Simulation summary

hexagonal Ir3SrB2 [P6/mmm, no. 191]
functional: OFR2
mean density of states in a window of roughly ±0.2 eV centred on EF: 0.167 states/eV per atom

ReFeNi [P3m1]
functional: WC
remark: not the ground state
mean density of states in a window of roughly ±0.2 eV centred on EF: 1.428 states/eV per atom
average Fermi velocity: 2.711 10⁵ m/s
near-EF spin polarization: -24.06 %
maximum local spin moment: 1.850 Bohr magnetons